Compound & Symmetry & Theory & Result \\
\hline
FeTaO4 & Pnc2 & r2SCAN + SOC & orbital moments (spins along a, Fe) 0.014 μB; orbital moments (spins along b, Fe) 0.012 μB \\
MnPt5Cu2 & I4/mmm, No. 139 & r2SCAN + SOC & orbital moments (spins along c, Mn) 0.026 μB; orbital moments (spins along a, Mn) 0.029 μB; orbital moments (spins along a, Cu) -0.007 μB \\
MnNi2Pd & P4/mmm, No. 123 & r2SCAN + SOC & orbital moments (spins along c, Mn) 0.008 μB; orbital moments (spins along c, Pd) 0.018 μB; orbital moments (spins along a, Mn) 0.012 μB; orbital moments (spins along a, Pd) 0.022 μB \\
TiV2Pd9 & P4/mmm & r2SCAN + SOC & orbital moments (spins along c, V) -0.004 μB; orbital moments (spins along a, V) 0.000 μB \\
CoNi2PtN & P4/mmm, No. 123 & r2SCAN + SOC & orbital moments (spins along [110], Pt) 0.120 μB; orbital moments (spins along [110], N) 0.005 μB \\
YCrF6 & C2/m, No. 12 & r2SCAN + SOC & orbital moments (spins along [1 0 −0.70], Cr) -0.025 μB \\
Sr2TaVO6 & I4/m, No. 87 & r2SCAN + SOC & orbital moments (spins along [110], V) -0.057 μB \\
TaVRhIr & I-4m2 & r2SCAN + SOC & orbital moments (spins along [2 0 −1], V) -0.016 μB; orbital moments (spins along [2 0 −1], Rh) 0.000 μB \\